Computed values

rhombohedral SrZn(SeO4)2 (R-3), free carriers (electrons)
functional: r2SCAN+SOC
highest power factor normalised by the relaxation time at 300 K: 2.8 ×10¹⁰ W/(m K² s)
highest power factor normalised by the relaxation time at 600 K: 7.7 ×10¹⁰ W/(m K² s)
highest power factor normalised by the relaxation time at 900 K: 14 ×10¹⁰ W/(m K² s)

tetragonal ZnGa2Te4 (P-42m), hole transport
functional: r2SCAN+SOC
remark: The undoped crystal's own electrons and holes change the coefficient by 10 μV/K or more up to 10¹⁸ per cm³ at 900 K, and the second set's often at heavier doping and lower temperature too. Those values hang on the gap, and on giving electrons and holes the same relaxation time. r2SCAN usually makes a gap too narrow. HSE06 gives these bands a gap of 1.08 eV
maximum power factor per unit relaxation time (PF/τ) for Seebeck magnitudes ≥ 100 μV/K at 600 K: 24 ×10¹⁰ W/(m K² s)

tetragonal MgGa2SnAs4 (I-42m)
functional: HSE06+SOC
ni at 600 K: 1.9e+14 cm⁻³
ni at 900 K: 1.5e+16 cm⁻³

monoclinic MnZrSe4 (C2/m)
functional: r2SCAN+rVV10
root-mean-square displacement of Mn along one axis at 298 K: 0.098 Å
root-mean-square displacement of Zr along one axis at 298 K: 0.119 Å
root-mean-square displacement of Se along one axis at 298 K: 0.103 Å